Calculated properties

Formula  Space group  Method  300 K resistivity of 8-nm-wide square nanowires calculated with the r²SCAN functional [micro-ohm cm]
DyScHfRu3  P4mm  r²SCAN  13.0
DyLuZn2Ga2  P3m1  r²SCAN  41.4
V<sub>3</sub>C<sub>2</sub>H  R-3m  r²SCAN  25.3
ScBi  P6<sub>3</sub>/mmc  r²SCAN  67.0
Sc<sub>3</sub>O<sub>4</sub>  Pm-3m  r²SCAN  30.1
LiCaYPd<sub>2</sub>  Pnma  r²SCAN  59.0
Dy<sub>2</sub>RhAg  Fm-3m  r²SCAN  25.0
Sc7ZrO4  P1  r²SCAN  73.8
LuFeCoSi<sub>2</sub>  I-4m2  r²SCAN  17.3
YZn3  Pnma  r²SCAN  44.8
Hf<sub>2</sub>TlC MAX phase  -  r²SCAN  19.4
RbAu<sub>5</sub>  P6/mmm  r²SCAN  21.7
cesium zinc arsenide CsZn2As2  I4/mmm, no. 139  r²SCAN  33.4
Sc<sub>2</sub>Tc<sub>3</sub>Si  P6<sub>3</sub>/mmc  r²SCAN  36.5
HfBeGe  P-6m2  r²SCAN  75.8
PrNi2AlSi2  Cmmm  r²SCAN  28.5
Ca<sub>3</sub>Rh  C2/m  r²SCAN  38.8
Sm-Pd-Ag compound SmPd4Ag5  P4/mmm, no. 123  r²SCAN  18.8
Ti<sub>4</sub>Ag<sub>9</sub>C<sub>3</sub>  P-3m1  r²SCAN  16.3
ScMg<sub>4</sub>Hf<sub>3</sub>Ir<sub>8</sub>  Pm-3m  r²SCAN  17.5
Dy<sub>2</sub>NiCu<sub>3</sub>Si<sub>4</sub>  P-4m2  r²SCAN  23.1
CaYAlGe<sub>2</sub>  Pnma  r²SCAN  58.8
LiNbGa<sub>2</sub>  P4/mmm  r²SCAN  25.4
WOs<sub>3</sub>B<sub>8</sub>  P6<sub>3</sub>/mmc  r²SCAN  9.9